Calculated properties

Formula & Functional & Remark & 298 K reaction enthalpy [eV] \\
\hline
reaction Ti(N(CH3)2)3Cp(g) + 2 SiH3Cl(g) → TiSi2(s) + CpH(g) + 3 CH3NCH2(g) + 3 H2(g) + 2 HCl(g) & CCSD(T) with measured sublimation enthalpies and rev-vdW-DF2's formation energy of the solid & - & 4.80 \\
overall reaction Ru(CH$_2$CHCHCH$_2$)(CO)$_3$(g) + 4 HCHO(g) → Ru(s) + 2 C$_2$H$_2$(g) + 7 CO(g) + 5 H$_2$(g) & CCSD(T) with measured sublimation enthalpies & - & 5.32 \\
reaction NiCp2(g) + HCHO(g) → Ni(s) + 2 CpH(g) + CO(g) & ωB97M(2) with measured sublimation enthalpies & the same calculation in ωB97M-V missed its lab check & 0.18 \\